Calculated properties

Q: What does vdW-DF-cx give for trigonal AgBi2Ni [#164]?
A: The density of states within about 0.2 eV of the Fermi energy is 0.403 states/eV per atom and the mean magnitude of the group velocity on the Fermi surface is 6.911 10⁵ m/s.

Q: What does N12 give for a (10-10) film of Zr6Ga2Al (about 13 Å thick (on the ordered crystal's own axes), with Zn for the outermost Ga)?
A: The density of states within about 0.2 eV of the Fermi energy is 1.539 states/eV per atom.

Task: estimate the HSE06 result for rhombohedral Mo2Ti3 [#166].
Answer: density of states within about 0.2 eV of the Fermi energy 0.785 states/eV per atom

Task: estimate the PBEsol result for a (110)-oriented film of InSr4Zn (about 8 Å thick, with Cd for the outermost In).
Answer: density of states within about 0.2 eV of the Fermi energy 0.877 states/eV per atom

Q: What does HISS give for the (10-10) surface plane of hexagonal Cu2GaMg3Y3 [#189] (19.3 Å film)?
A: The density of states within about 0.2 eV of the Fermi energy is 0.492 states/eV per atom.

Q: What does PBEsol give for the (110) surface of Pb2CdSnTe4 [P4mm] (12.6 Å film)?
A: The density of states within about 0.2 eV of the Fermi energy is 0.070 states/eV per atom.

Task: estimate the HSE06 result for the (001) surface plane of orthorhombic LuSn2 [#63] (8.5 Å film).
Answer: density of states within about 0.2 eV of the Fermi energy 0.455 states/eV per atom

Task: estimate the AM05 result for the (110) surface plane of monoclinic CuRh5 [#12] (13.6 Å film).
Answer: density of states within about 0.2 eV of the Fermi energy 1.713 states/eV per atom

Q: What does PBEsol give for the (110) surface plane of tetragonal In4MgSr5 [#123] (5.7 Å film)?
A: The density of states within about 0.2 eV of the Fermi energy is 0.957 states/eV per atom.

Task: estimate the mBEEF result for the (100) surface plane of tetragonal B2Co2Hf [#139] (6.8 Å film).
Answer: density of states within about 0.2 eV of the Fermi energy 0.535 states/eV per atom

Q: What does optB88-vdW give for the (101) surface plane of tetragonal La2PdRh2 [#127] (5.1 Å film)?
A: The density of states within about 0.2 eV of the Fermi energy is 0.575 states/eV per atom.

Q: What does PBEsol give for the (001) surface of TiSiGe [P2/c] (8.4 Å film)?
A: The density of states within about 0.2 eV of the Fermi energy is 0.693 states/eV per atom.

Task: estimate the LDA result for a (110)-oriented film of Co2NiRu2Si10 (about 9 Å thick (on the ordered crystal's own axes)).
Answer: density of states within about 0.2 eV of the Fermi energy 0.427 states/eV per atom

Task: estimate the r2SCAN+D3(BJ) result for orthorhombic Al3PtRu2 [#65].
Answer: density of states within about 0.2 eV of the Fermi energy 0.225 states/eV per atom

Q: What does LDA give for the (11-20) surface of CaMgAu2 [R-3m] (7.0 Å film)?
A: The density of states within about 0.2 eV of the Fermi energy is 0.402 states/eV per atom.

Q: What does r2SCAN give for the (110) surface plane of monoclinic CuInPd4 [#12] (10.4 Å film)?
A: The density of states within about 0.2 eV of the Fermi energy is 0.443 states/eV per atom.

Q: What does r2SCAN give for the (100) surface of V8Cr [I4/mmm] (4.4 Å film)?
A: The density of states within about 0.2 eV of the Fermi energy is 0.878 states/eV per atom.

Task: estimate the PBEsol result for the (010) surface plane of orthorhombic GaHf5 [#65] (19.6 Å film).
Answer: density of states within about 0.2 eV of the Fermi energy 1.290 states/eV per atom

Q: What does r2SCAN give for the (100) surface plane of tetragonal Mo5Ta3 [#107] (6.7 Å film)?
A: The density of states within about 0.2 eV of the Fermi energy is 0.949 states/eV per atom.

Task: estimate the r2SCAN result for a (100)-oriented film of MnAl (manganese aluminum) (about 8 Å thick (on the ordered crystal's own axes)).
Answer: density of states within about 0.2 eV of the Fermi energy 0.543 states/eV per atom, spin polarisation of the electronic states near the Fermi level -28.16 % and largest single-site spin moment (m_max) 3.580 μB

Q: What does HISS give for a sheet of CrMnSe4 [P2/m] (2 layers)?
A: The density of states within about 0.2 eV of the Fermi energy is 0.202 states/eV per atom, the spin polarisation of the electronic states near the Fermi level is 49.10 % and the largest single-site spin moment (m_max) is 3.819 μB.

Q: What does optPBE-vdW give for Ga3Al2P3Sb2 [R3m]?
A: The density of states within about 0.2 eV of the Fermi energy is 0.029 states/eV per atom.

Q: What does PBEsol give for the (101) surface plane of tetragonal Fe4Hf5Pd [#123] (9.1 Å film)?
A: The density of states within about 0.2 eV of the Fermi energy is 0.858 states/eV per atom and the largest single-site spin moment (m_max) is 1.060 μB.

Q: What does PBEsol give for hexagonal InNiY [#189] (remark: doubtful)?
A: The density of states within about 0.2 eV of the Fermi energy is 0.753 states/eV per atom.

Task: estimate the LDA result for the (001) surface plane of monoclinic CoCu3Sn6 [#14] (4.6 Å film).
Answer: density of states within about 0.2 eV of the Fermi energy 0.660 states/eV per atom

Q: What does rev-vdW-DF2 give for the (110) surface plane of tetragonal Ir5MgW4 [#123] (5.9 Å film) (remark: doubtful)?
A: The density of states within about 0.2 eV of the Fermi energy is 0.835 states/eV per atom.

Task: estimate the HSE06 result for the (11-20) surface of Ir7Rh2 [P-31m] (4.7 Å film).
Answer: density of states within about 0.2 eV of the Fermi energy 0.863 states/eV per atom

Task: estimate the vdW-DF-cx result for the (100) surface plane of tetragonal CaGe2NiSi [#107] (6.3 Å film) (remark: doubtful).
Answer: density of states within about 0.2 eV of the Fermi energy 0.507 states/eV per atom

Task: estimate the r2SCAN result for orthorhombic Fe4Mn [#69].
Answer: density of states within about 0.2 eV of the Fermi energy 0.794 states/eV per atom, spin polarisation of the electronic states near the Fermi level -65.72 % and largest single-site spin moment (m_max) 3.541 μB

Task: estimate the rev-vdW-DF2 result for a (11-20)-oriented film of PdSe (palladium(II) selenide) (about 11 Å thick, with Te for the outermost Se).
Answer: density of states within about 0.2 eV of the Fermi energy 0.448 states/eV per atom

Task: estimate the r2SCAN+rVV10 result for the (110) surface of WCr8 [I4/mmm] (12.1 Å film).
Answer: density of states within about 0.2 eV of the Fermi energy 0.834 states/eV per atom

Q: What does PBEsol give for NiCu4 [I4/mmm]?
A: The density of states within about 0.2 eV of the Fermi energy is 0.516 states/eV per atom, the Voigt–Reuss–Hill shear modulus is 64.50 GPa, the Hill Young's modulus E_H is 172.9 GPa, the second-order elastic constant C11 is 280.9 GPa, the second-order elastic constant C12 is 99.70 GPa and the second-order elastic constant C13 is 161.2 GPa.